DFT results

## reaction AlCl2(OSiH3)(g) + e⁻ → AlCl2⁻(g) + SiH3O(g)
B2GP-PLYP-D3(BJ)//ωB97X-D3(BJ) results
remark: not checked against measurements
thermodynamic threshold energy at 0 K: 3.51 eV

## activated complex in the gas-phase protolytic reaction IrF6 + (CH3)3CNH2 → Ir((CH3)3CNH)F5 + HF, doublet path
ωB97X-D3(BJ) results
r_Ir–F (breaking bond): 2.28 Å
Mayer bond index of the breaking Ir···F bond: 0.34
r_H–N (breaking bond): 1.35 Å
Mayer bond index of the breaking H···N bond: 0.35
incipient Ir–N bond distance: 2.03 Å
forming-bond Ir-N Mayer BO: 0.92

## a-SiO2 (4.1 OH/nm²), reaction [C8H11O2Si]* + Ru(tmm)(CO)3 → [C8H11O2Si]Ru(tmm)(CO)2* + CO (Ru(tmm)(CO)3 = tricarbonyl(trimethylenemethane)ruthenium) at a full inhibitor layer of trimethoxy(phenyl)silane (bound by SiPh(OMe)3 + H* → SiC8H11O2* + CH4O; 2.1 per nm²), less one molecule per cell,, 1.45 nm² cell, gas at 10 Pa
transition-state theory on ωB97M-V//r²SCAN+rVV10 results
remark: not checked against measurements; an unconfirmed saddle; one patch of a glass that a learned potential made; the reference layer relaxed to a lower form; the slab has a lower form; with estimated vibrations
decadic logarithm of the rate coefficient in s⁻¹ for reaction out of the adsorbed state at 250 °C: -9.8

## H interstitial in amorphous In-Ga-Zn-O (In:Ga:Zn = 2:3:1)
DFT-HSE06 results
remark: a learned potential made the glass; the activation energy is too high, to judge by measurements
standard deviation over samples of the barrier to long-range migration out of the deepest site, charge state +1: 0.08 eV

## gaseous BMe2Br, name: bromodimethylborane
ωB97M-V//ωB97X-D3(BJ) results
cation energy change on optimisation from the neutral molecule's geometry: -0.11 eV

## V_N near the h-BN/1L-MoS2 interface, 1.8 Å into the h-BN from interface 1, total charge +1, reaction: the N vacancy + H2 → 2 H on its cations
r²SCAN+rVV10 + transition-state theory with a kT/h prefactor results
remark: one path at one site in one model; may include a change elsewhere in the stack; not checked against measurements
common logarithm of the forward rate coefficient in s⁻¹, with zero-point correction, at 125 °C: 10.5
common logarithm of the forward rate coefficient in s⁻¹, with zero-point correction, at 400 °C: 11.7
decadic logarithm of the ZPVE-corrected rate constant of the reverse reaction in s⁻¹ at 125 °C: -11.8
decadic logarithm of the ZPVE-corrected rate constant of the reverse reaction in s⁻¹ at 400 °C: -1.5

## Ta3S2 [Aem2], r2SCAN structure, axes c < a < b
r²SCAN + SOC results
remark: its Fermi surface is small, so slight doping could change this greatly
ballistic conductance per unit area across the (001) plane: 0.0234 ×10¹⁵ S/m²
ballistic conductance per unit area across the (100) plane: 0.0271 ×10¹⁵ S/m²
ballistic conductance per unit area across the (010) plane: 0.0119 ×10¹⁵ S/m²
ballistic conductance per unit area across the (110) plane: 0.0257 ×10¹⁵ S/m²
ballistic conductance per unit area across the (101) plane: 0.0261 ×10¹⁵ S/m²
ballistic conductance per unit area across the (011) plane: 0.0228 ×10¹⁵ S/m²

## amorphous InGaZnO4, O atom (bonded to 1 In, 2 Ga and 1 Zn; 2.64 Å from the defect) at an O vacancy holding two H (charge 0; as two H on metals; the missing O was bonded to 1 In, 1 Ga and 1 Zn; nearest metals Ga at 1.9 Å, Zn at 2.3 Å, In at 2.5 Å, Ga at 2.8 Å and Ga at 3.1 Å)
LAK on r²SCAN geometries results
remark: such values missed their lab check; a learned potential made the glass; includes a lasting rearrangement of the glass
nuclear quadrupole coupling constant C_Q of ¹⁷O: 2.68 MHz

## a-HfO2 (6.7 OH/nm²), reaction Hf(NEtMe)4 → HfC12H32N4(H)* (in which the surface's O-H bond parts, with what it took from the surface in brackets; Hf(NEtMe)4 = tetrakis(ethylmethylamido)hafnium) at a full inhibitor layer of aniline (bound by aniline + OH* → C6H6N* + H2O; 4.2 per nm²), 1.19 nm² cell
HSE06-D3(BJ)//r²SCAN+rVV10 results
remark: not checked against measurements; a surface atom is drawn up, over an unknown barrier; an unconfirmed saddle; crowded by its periodic images; one patch of a glass that a learned potential made
reaction barrier from the adsorbed state: 2.22 eV

## an isolated pair of neutral Ca and Mo atoms, lowest electronic state found, relative to the separate atoms
scalar-relativistic LDA results
remark: not checked against measurements
energy relative to the separated atoms at R = 1.2 Å: 47.29 eV
energy relative to the separated atoms at R = 1.3 Å: 29.71 eV
energy relative to the separated atoms at R = 1.4 Å: 18.06 eV
energy relative to the separated atoms at R = 1.5 Å: 10.50 eV
energy relative to the separated atoms at R = 1.6 Å: 5.737 eV
energy relative to the separated atoms at R = 1.8 Å: 1.265 eV

## wurtzite-structure Al0.67Sc0.33N containing 4.17 at.% magnesium and 4.17 at.% titanium relative to total cations, stress-free, one quasi-random Al28Sc16Ti2Mg2N48 cell, single domain
r²SCAN+rVV10 results
remark: this method missed its lab check
piezoelectric strain coefficient d33: 29.3 pm/V
piezoelectric strain coefficient d31: -10.3 pm/V
piezoelectric strain coefficient d15: -2.2 pm/V
d33,f of a substrate-clamped film along the c axis: 14.50 pm/V

## Ru_2 cluster adsorbed on Cu(111), lowest form found, unreacted with the surface
RPBE results
remark: the same calculation in r2SCAN+rVV10 missed its lab check
energy per atom to break the cluster up completely into isolated adatoms on the surface: 0.83 eV
energy to remove one atom from the cluster as an isolated adatom: 1.67 eV
formation energy per atom relative to the bulk metal: 2.41 eV
binding energy per atom relative to free atoms (positive = bound): 3.57 eV

## M-phase (P21/c) ZrO2 (011) film with 8 layers of metal ions and vacuum on both sides, in-plane lattice relaxed, with areas as cut, bare
r²SCAN on r²SCAN+rVV10 geometries results
remark: not checked against measurements
surface energy σ (mean of both faces): 1.57 J/m^2
relative energy with the bulk monoclinic (P21/c) phase set to zero: 464.6 meV per cation
absolute vacuum-level difference between the two surfaces: 0.00 eV

## reaction Ru(cymene)(chd)* → Ru(chd)* + cymene* on Ru(0001), chd: 1,3-cyclohexadiene, cymene: p-cymene
r²SCAN+rVV10//rev-vdW-DF2 results
remark: this method puts whole depositions too far uphill
reaction energy at infinite separation of the adsorbed species: -2.80 eV

## 2H-AlN, substitutional Cl on the N site, charge +1, spin 1/2, about Cs symmetry, nucleus: N with 4 Al at 1.85 to 1.93 Å, 1.85 Å from the atom with the most spin, mean of 2 alike
DFT-HSE06 results
integrated p spin density inside the atomic PAW sphere: 0.028 electrons

## (0001)-oriented β-Si3N4 covered by NH2 and NH species at respective areal densities of 6.0 and 6.0 per nm², etch step (*N)2(*NH)SiF + H2S(g) → (*N)2SiF(SH)···*NH2 (H2S adding across the Si-N back bond (to *NH)), 1.50 nm² cell
r²SCAN+rVV10 results
remark: this method missed its lab check on barriers
activation energy Ea with respect to the adsorbed reactant state: 1.34 eV
saddle-point energy relative to the separated-reactant asymptote: 1.03 eV
reverse barrier from an intermediate: 0.70 eV
overall barrier height (largest energy of any state relative to any preceding state): 1.34 eV

## an isolated pair of neutral C and Ru atoms, lowest electronic state found, classical scattering by the repulsive part of the potential, Ru striking C at rest, by laboratory energy
scalar-relativistic r²SCAN results
remark: not checked against measurements
stopping cross section due to elastic nuclear collisions at 941 eV: 411 eV Å²
stopping cross section due to elastic nuclear collisions at 2824 eV: 766 eV Å²
stopping cross section due to elastic nuclear collisions at 9415 eV: 1230 eV Å²
stopping cross section due to elastic nuclear collisions at 28244 eV: 1620 eV Å²

## diamond cubic Si, Si-Ge pair (Si_i–Ge_Si), charge +1, spin 1/2, about Cs symmetry, nucleus: Si with 4 Si at 2.35 to 2.38 Å, 3.06 Å from the atom with the most spin, mean of 2 alike
DD-PBE0 on HSE06 geometries results
remark: this charge is never the stable one
Voronoi spin population of the atom: 0.022 electrons

## [CaCl(H2O)6]⁺(aq), pentagonal bipyramidal, singlet
ωB97M-V/SMD//B3LYP-D4 with no outer waters results
Wiberg bond order of the Ca–Cl bond: 0.14
lowest Ca–O(H2O) WBI: 0.05
maximum calcium–water bond order (Wiberg): 0.06

## rutile TiO2 codoped with 1 Al_Ti and 1 Ta_Ti per 8 f.u., lowest arrangement found, (101) film clamped to the lattice of SnO2, space group P1
r²SCAN+rVV10 results
remark: not checked against measurements; for one orientation of the dopants
calculated E_gap: 2.49 eV

## F interstitial in amorphous In-Ga-Zn-O (In:Ga:Zn = 1:3:6), at a site where it rests at charge -1 as a fluoride ion, with F bonded to Ga at 1.99 Å, Zn at 2.18 Å, Fermi level at the conduction band minimum, against ½F2
HSE06 (relaxed in HSE06) results
remark: a learned potential made the glass; not checked against measurements; one site in one model
formation energy at charge -1: -3.55 eV

## zinc-blende AlAs [F-43m], substitutional Be on the Al site
DFT-HSE06 results
remark: not checked against measurements
most positive stable charge state: 0.00 e
lowest stable charge state q: -1 e

## AlHBr_ads → AlH_ads + Br_ads on aluminum-terminated Al3Ti(110)
harmonic transition-state theory on r²SCAN+rVV10//rev-vdW-DF2 results
remark: the same calculation in rev-vdW-DF2 missed its lab check on barriers
log10(k1/s⁻¹), forward step, T = 200 °C: 9.9
log10(k1/s⁻¹), forward step, T = 300 °C: 10.4
log10(k1/s⁻¹), forward step, T = 400 °C: 10.8
log10 of the site-normalized backward rate constant in s⁻¹ at unit coverages, 300 °C: 12.2

## beta-Ga2O3, vacancy-vacancy pair (V_O–V_O), on the O site with 3 Ga neighbours at a mean 1.87 Å and the O site with 3 Ga neighbours at a mean 1.87 Å, net spin 1 μB at charge +1 and 0 μB at charge 0, in a metastable form at charge +1
r²SCAN + one-dimensional multiphonon theory with HSE06 coupling results
remark: one charge is never the lowest (negative U); other routes probably dominate; such values missed their lab check badly, and real capture can be far faster
direct MPE electron capture cross section at 300 K (initial charge +1): 1.9e-14 cm²